{"compound": "TiN(111) ending in a complete oxygen layer at the would-be nitrogen sites, with every third O atom bonded to H", "system": "reaction O-H* + Mo(NtBu)2(NMe2)2 → O-Mo(NtBu)2(NMe2)* + HNMe2 (with further changes of bonds; Mo(NtBu)2(NMe2)2 = bis(tert-butylimido)bis(dimethylamido)molybdenum), in-plane cell area 1.62 nm², pressure of the gas 10 Pa", "method": "transition-state theory on optB88-vdW//r2SCAN+rVV10", "remark": "r2SCAN+rVV10 missed its lab check on sticking probabilities; a structure isn't fully relaxed; an upper limit; no saddle was found; other bonds change too", "log10 of the net rate per site in s⁻¹, ignoring competing reactions (150 °C)": 4.2, "log10 of the net rate per site in s⁻¹, ignoring competing reactions (250 °C)": 4.1, "log10 of the net rate per site in s⁻¹, ignoring competing reactions (350 °C)": 4.1, "log10 of the net rate per site in s⁻¹, ignoring competing reactions (450 °C)": 4.0}
{"compound": "bare Ru(0001)", "system": "reaction TiBr4 → TiBr3* + Br* at a full inhibitor layer of aniline (bound by aniline → C6H6N* + ½ H2; 1.9 per nm²), less one molecule per cell,, 1.57 nm² cell, gas at 10 Pa", "method": "transition-state theory on rev-vdW-DF2//r2SCAN+rVV10", "remark": "not checked against measurements; from a constrained structure, not a true saddle; other bonds change too; with estimated vibrations", "log10 of the net rate per site in s⁻¹, ignoring competing reactions (250 °C)": 4.1, "log10 of the net rate per site in s⁻¹, ignoring competing reactions (400 °C)": 4.0, "log10 of the net rate per site in s⁻¹, ignoring competing reactions (550 °C)": 4.0}
{"compound": "bare Cu(111) surface", "system": "reaction [C4H9S]* + SiH3(NSi2H6) → NSi2H6* + [C4H9S]SiH3 at a full inhibitor layer of butanethiol (bound by BuSH → C4H9S* + ½ H2; 6.1 per nm²), in-plane cell area 1.48 nm², pressure of the gas 10 Pa", "method": "transition-state theory on optB88-vdW//r2SCAN+rVV10", "remark": "not checked against measurements; a surface atom is drawn up, over an unknown barrier; from a constrained structure, not a true saddle; the final products' energy is unknown; with estimated vibrations", "log10 of the net rate per site in s⁻¹, ignoring competing reactions (150 °C)": -58.1, "log10 of the net rate per site in s⁻¹, ignoring competing reactions (250 °C)": -47.4, "log10 of the net rate per site in s⁻¹, ignoring competing reactions (350 °C)": -40.1}
{"compound": "clean, unfunctionalized surface of amorphous Al2O3", "system": "reaction [C6H6N]* + HfCl4 → Cl* + [C6H6N]HfCl3 at a full inhibitor layer of aniline (bound by aniline → C6H6N* + H*; 2.7 per nm²), less one molecule per cell,, in-plane cell area 1.11 nm², pressure of the gas 10 Pa", "method": "transition-state theory on HSE06-D3(BJ)//r2SCAN+rVV10", "remark": "not checked against measurements; from a constrained structure, not a true saddle; one patch of a glass that a learned potential made; the products lie above the transition state; with estimated vibrations", "log10 of the net rate per site in s⁻¹, ignoring competing reactions (150 °C)": -9.1, "log10 of the net rate per site in s⁻¹, ignoring competing reactions (250 °C)": -3.9, "log10 of the net rate per site in s⁻¹, ignoring competing reactions (350 °C)": -1.0}
{"compound": "a-HfO2 with a surface OH coverage of 6.7 per nm²", "system": "reaction C2H6ClOSi* + H* → C2H7ClOSi at a full inhibitor layer of dichlorodimethylsilane (bound by SiMe2Cl2 + H* → SiC2H6Cl* + HCl; 3.3 per nm²), surface cell area 1.19 nm²", "method": "transition-state theory on ωB97M-V//r2SCAN+rVV10", "remark": "r2SCAN+rVV10 missed its lab check on layers' densities and losses; one patch of a glass that a learned potential made; the loss may only thin the layer; the saddle may be that of another motion", "log10 of the net rate per site in s⁻¹, ignoring competing reactions (150 °C)": -0.2, "log10 of the net rate per site in s⁻¹, ignoring competing reactions (250 °C)": 3.5, "log10 of the net rate per site in s⁻¹, ignoring competing reactions (350 °C)": 6.0, "log10 of the net rate per site in s⁻¹, ignoring competing reactions (450 °C)": 7.7}
{"compound": "bare W(110) surface", "system": "reaction WF6 → WF5* + F* at a full inhibitor layer of acetic acid (bound by AcOH → C2H3O2* + ½ H2; 7.4 per nm²), in-plane cell area 1.48 nm², pressure of the gas 10 Pa", "method": "transition-state theory on rev-vdW-DF2//r2SCAN+rVV10", "remark": "not checked against measurements; from a constrained structure, not a true saddle; the adsorbed precursor is ionized, so this holds only at about one per cell; the inhibitors move aside, over an unknown barrier; the product can fall back, so it assumes a further step that takes 1 s; the top may be a constrained point on the way into the layer; with estimated vibrations", "log10 of the net rate per site in s⁻¹, ignoring competing reactions (250 °C)": -23.7, "log10 of the net rate per site in s⁻¹, ignoring competing reactions (400 °C)": -18.5, "log10 of the net rate per site in s⁻¹, ignoring competing reactions (550 °C)": -15.5}
{"compound": "a-SiO2 with a surface OH coverage of 4.1 per nm²", "system": "reaction C4H7O2* + H2O → nPrCOOH + OH* at a full inhibitor layer of butanoic acid (bound by nPrCOOH + OH* → C4H7O2* + H2O; 3.4 per nm²), in-plane cell area 1.45 nm², pressure of the gas 10 Pa", "method": "transition-state theory on rev-vdW-DF2//r2SCAN+rVV10", "remark": "r2SCAN+rVV10 missed its lab check on layers' densities and losses; a higher saddle may lie on the way; one patch of a glass that a learned potential made; the loss may only thin the layer; the slab has a lower form", "log10 of the net rate per site in s⁻¹, ignoring competing reactions (150 °C)": -5.3, "log10 of the net rate per site in s⁻¹, ignoring competing reactions (250 °C)": -4.2, "log10 of the net rate per site in s⁻¹, ignoring competing reactions (350 °C)": -3.5, "log10 of the net rate per site in s⁻¹, ignoring competing reactions (450 °C)": -2.9}
{"compound": "β-Si3N4(0001) with 6.0 Si-H and 6.0 NH per nm²", "system": "reaction Si-H* + HfCp(NMe2)3 → Si-NMe2* + HfH(C5H5)(NMe2)2 (HfCp(NMe2)3 = (cyclopentadienyl)tris(dimethylamido)hafnium), 1.50 nm² cell, gas at 10 Pa", "method": "transition-state theory on HSE06-D3(BJ)//r2SCAN+rVV10", "remark": "r2SCAN+rVV10 missed its lab check on sticking probabilities; with estimated vibrations", "log10 of the net rate per site in s⁻¹, ignoring competing reactions (150 °C)": -15.3, "log10 of the net rate per site in s⁻¹, ignoring competing reactions (250 °C)": -13.5, "log10 of the net rate per site in s⁻¹, ignoring competing reactions (350 °C)": -12.2, "log10 of the net rate per site in s⁻¹, ignoring competing reactions (450 °C)": -11.3}